Computed values

a-InGaZnO4 model prepared by cooling at 3 K/ps, Ga atom (bonded to 4 O; to 5 O without the defect; 1.77 Å from the defect) at an O vacancy (charge 0; the missing O was bonded to 1 In, 1 Ga and 2 Zn; nearest metals In at 1.5 Å, Ga at 1.8 Å, Zn at 2.2 Å, Zn at 2.7 Å and Ga at 3.5 Å) / r2SCAN (remark: such values missed their lab check; a learned potential made the glass; includes a lasting rearrangement of the glass) / ⁷¹Ga C_Q 11.6 MHz / EFG asymmetry parameter η 0.58
amorphous Ga2O3, Ga atom (bonded to 4 O; to 5 O without the defect; 2.91 Å from the defect) at interstitial H (charge -1; as H on metal; nearest metals Ga at 1.5 Å, Ga at 2.9 Å, Ga at 2.9 Å, Ga at 3.0 Å and Ga at 3.0 Å) / r2SCAN (remark: such values missed their lab check; a learned potential made the glass; usually not the lowest form at this charge; includes a lasting rearrangement of the glass) / ⁷¹Ga C_Q -23.5 MHz / EFG asymmetry parameter η 0.86
amorphous ternary oxide containing indium and gallium in a mole ratio of 1 to 1, Ga atom (with a share of the trapped electrons; neighbours O at 1.90, 1.90, 2.00 and 2.16 Å; nearest metal In at 2.65 Å; 3.3 Å from the defect) at interstitial H (charge -1; as a hydroxyl; nearest metals Ga at 2.5 Å, Ga at 2.5 Å, Ga at 2.5 Å, In at 2.5 Å and Ga at 3.1 Å) / LAK on r2SCAN geometries (remark: such values missed their lab check; a learned potential made the glass; metals trap two of the electrons, and in HSE06 such forms are almost never as stable as charge +1; includes a lasting rearrangement of the glass) / ⁷¹Ga C_Q 11.2 MHz / EFG asymmetry parameter η 0.39
amorphous ternary oxide containing gallium and zinc in a mole ratio of 1 to 1, Ga atom (bonded to 4 O; 2.51 Å from the defect) at an O vacancy holding one H (charge +1; as H on metal; the missing O was bonded to 2 Ga and 2 Zn; nearest metals Ga at 1.8 Å, Zn at 2.0 Å, Ga at 2.5 Å, Zn at 2.7 Å and Zn at 2.9 Å) / LAK on r2SCAN geometries (remark: such values missed their lab check; a learned potential made the glass) / ⁷¹Ga C_Q 16.5 MHz
amorphous 1:3:6 indium-gallium-zinc oxide, Ga atom (bonded to 4 O; 2.49 Å from the defect) at interstitial H (charge +1; as a hydroxyl; nearest metals Zn at 2.4 Å, Ga at 2.5 Å, Zn at 2.6 Å, Zn at 2.8 Å and Zn at 2.9 Å) / LAK on r2SCAN geometries (remark: such values missed their lab check; a learned potential made the glass) / ⁷¹Ga C_Q 15.2 MHz
amorphous ternary oxide containing gallium and zinc in a mole ratio of 2 to 1, Ga atom (bonded to 4 O at 1.80 to 1.87 Å) (the higher in coupling of 2 such), sample 1, generated by quenching, no defect introduced / r2SCAN (remark: such values missed their lab check; a learned potential made the glass) / ⁷¹Ga C_Q 16.3 MHz / EFG asymmetry parameter η 0.80
amorphous 1:3:2 indium-gallium-zinc oxide, Ga atom (bonded to 4 O; 3.93 Å from the defect) at an O vacancy holding one H (charge +1; as H on metal; the missing O was bonded to 2 Ga and 1 Zn; nearest metals Ga at 1.7 Å, Zn at 1.9 Å, Ga at 2.1 Å, Ga at 2.9 Å and In at 3.5 Å) / r2SCAN (remark: such values missed their lab check; a learned potential made the glass) / ⁷¹Ga C_Q -17.3 MHz / EFG asymmetry parameter η 0.27
amorphous In-Ga-Zn oxide (In:Ga:Zn = 1:2:1), Ga atom (bonded to 4 O; 3.86 Å from the defect) at interstitial H (charge -1; as a hydroxyl; nearest metals Ga at 2.4 Å, In at 2.5 Å, Ga at 3.0 Å, In at 3.3 Å and Ga at 3.3 Å) / HSE06 on r2SCAN geometries (remark: such values missed their lab check; a learned potential made the glass; metals trap two of the electrons, and in HSE06 such forms are almost never as stable as charge +1; includes a lasting rearrangement of the glass) / ⁷¹Ga C_Q 19.6 MHz
amorphous 2:1:1 indium-gallium-zinc oxide, Ga atom (bonded to 4 O; 2.53 Å from the defect) at interstitial H (charge -1; as a hydroxyl; nearest metals Ga at 2.5 Å, Ga at 2.6 Å, In at 2.8 Å, Ga at 3.1 Å and Ga at 3.1 Å) / r2SCAN (remark: such values missed their lab check; a learned potential made the glass; it may ionize in a larger cell; metals trap two of the electrons, and in HSE06 such forms are almost never as stable as charge +1; includes a lasting rearrangement of the glass) / ⁷¹Ga C_Q 25.7 MHz / EFG asymmetry parameter η 0.54
amorphous ternary oxide containing indium and gallium in a mole ratio of 1 to 2, Ga atom (bonded to 4 O; 3.35 Å from the defect) at interstitial H (charge -1; as H on metal; nearest metals Ga at 1.8 Å, In at 1.9 Å, In at 2.7 Å, Ga at 2.9 Å and Ga at 3.4 Å) / LAK on r2SCAN geometries (remark: such values missed their lab check; a learned potential made the glass; usually not the lowest form at this charge) / ⁷¹Ga C_Q -12.4 MHz
amorphous 1:1:4 indium-gallium-zinc oxide, Ga atom (bonded to 4 O; 3.57 Å from the defect) at an O vacancy holding one H (charge +1; as H on metal; the missing O was bonded to 1 In, 1 Ga and 2 Zn; nearest metals Ga at 1.9 Å, Zn at 2.0 Å, In at 2.5 Å, Zn at 2.6 Å and Zn at 3.3 Å) / LAK on r2SCAN geometries (remark: such values missed their lab check; a learned potential made the glass) / ⁷¹Ga C_Q 11.3 MHz
amorphous In-Ga oxide (In:Ga = 1:5), Ga atom (with a share of the trapped electrons; neighbours O at 1.98, 2.04, 2.04 and 2.05 Å; nearest metal Ga at 2.56 Å; 1.64 Å from the defect) at an O vacancy (charge 0; the missing O was bonded to 3 Ga; nearest metals Ga at 1.5 Å, Ga at 1.6 Å, Ga at 2.3 Å, In at 3.1 Å and Ga at 3.4 Å) / LAK on r2SCAN geometries (remark: such values missed their lab check; a learned potential made the glass) / ⁷¹Ga C_Q -9.6 MHz / EFG asymmetry parameter η 0.54
amorphous 1:4:1 indium-gallium-zinc oxide, Ga atom (bonded to 4 O; 2.92 Å from the defect) at interstitial H (charge -1; as H on metal; nearest metals Ga at 1.5 Å, Zn at 1.7 Å, Ga at 2.9 Å, Ga at 3.3 Å and Ga at 3.4 Å) / LAK on r2SCAN geometries (remark: such values missed their lab check; a learned potential made the glass; usually not the lowest form at this charge) / ⁷¹Ga C_Q -7.9 MHz
amorphous ternary oxide containing indium and gallium in a mole ratio of 3 to 1, Ga atom (bonded to 5 O at 1.85 to 2.07 Å), sample 1, generated by quenching, no defect introduced / r2SCAN (remark: such values missed their lab check; a learned potential made the glass) / ⁷¹Ga C_Q -16.5 MHz / EFG asymmetry parameter η 0.85
amorphous 2:2:1 indium-gallium-zinc oxide, Ga atom (bonded to 4 O at 1.84 to 1.87 Å) (the lower in coupling of 2 such), sample 8, generated by quenching, no defect introduced / r2SCAN (remark: such values missed their lab check; a learned potential made the glass) / ⁷¹Ga C_Q 6.3 MHz / EFG asymmetry parameter η 0.87
amorphous Ga-Zn oxide (Ga:Zn = 1:2), Ga atom (bonded to 4 O at 1.80 to 1.90 Å), defect-free, quenched sample 2 / r2SCAN with semicore states (remark: such values missed their lab check; a learned potential made the glass; the sign means little, as η is near 1) / ⁷¹Ga C_Q 15.3 MHz
amorphous 2:1:2 indium-gallium-zinc oxide, Ga atom (bonded to 5 O; to 4 O without the defect; 2.53 Å from the defect) at an O vacancy holding one H (charge -1; as H on metal; the missing O was bonded to 3 In; nearest metals In at 2.1 Å, In at 2.1 Å, In at 2.2 Å, Ga at 3.3 Å and In at 3.3 Å) / HSE06 on r2SCAN geometries (remark: such values missed their lab check; a learned potential made the glass; metals trap two of the electrons, and in HSE06 such forms are almost never as stable as charge +1) / ⁷¹Ga C_Q 16.1 MHz
amorphous 1:1:2 indium-gallium-zinc oxide, Ga atom (bonded to 4 O; 3.68 Å from the defect) at interstitial H (charge -1; as a hydroxyl; nearest metals Zn at 2.4 Å, Ga at 2.6 Å, Ga at 2.7 Å, Zn at 3.0 Å and Ga at 3.0 Å) / HSE06 on r2SCAN geometries (remark: such values missed their lab check; a learned potential made the glass; metals trap two of the electrons, and in HSE06 such forms are almost never as stable as charge +1) / ⁷¹Ga C_Q 9.7 MHz
amorphous 2:3:1 indium-gallium-zinc oxide, Ga atom (bonded to 4 O at 1.83 to 1.86 Å), sample 2, generated by quenching, no defect introduced / LAK on r2SCAN geometries (remark: such values missed their lab check; a learned potential made the glass; the sign means little, as η is near 1) / ⁷¹Ga C_Q 10.2 MHz